{"formula": "CaBi2SnO6", "sg": "R3", "xc": "HSE06", "formation energy [eV per atom]": -1.66}
{"formula": "CsAg₃S₂", "sg": "C2/m", "xc": "r2SCAN", "formation energy [eV per atom]": -0.51}